{"compound": "trigonal Hf₂CN", "space_group": "P3̄m1", "system": "neutral N vacancy defect, 36 atoms/cell", "method": "r2SCAN", "density of states within about 0.4 eV of the Fermi level [states/eV per atom]": 0.280}
{"compound": "La3Pt3Bi4", "space_group": "I-43d", "system": "neutral La vacancy, 40-atom cell", "method": "PBEsol", "density of states within about 0.4 eV of the Fermi level [states/eV per atom]": 0.790}
{"compound": "(112̄0)-oriented rhombohedral HgSnCO surface", "space_group": "R3m", "system": "thickness t = 10.9 Å", "method": "PBE", "ionization energy [eV]": 5.32}
{"compound": "Fe2CoNi", "space_group": "P4/mmm", "system": "(110) surface, 4.1 Å film", "method": "PBE", "net moment [μB/atom]": 2.07}
{"compound": "Sc2TiSiO7", "space_group": "Cm", "method": "RPBE", "remark": "doubtful", "hole mass (harmonic mean over directions) [m_e]": 4.835}
{"compound": "rhombohedral CaAlBSnO₆", "space_group": "R3", "method": "SevenNet-0 (machine-learned potential)", "volume [Å³/atom]": 12.3}
{"compound": "(110)-oriented tetragonal NaPb surface", "space_group": "P4/mmm", "system": "thickness t = 9.5 Å", "method": "PBE", "work function [eV]": 3.35}
{"compound": "(010)-oriented orthorhombic SnSiO₄ surface", "space_group": "Cmmm", "system": "thickness t = 13.0 Å", "method": "LDA", "ionization energy [eV]": 7.51}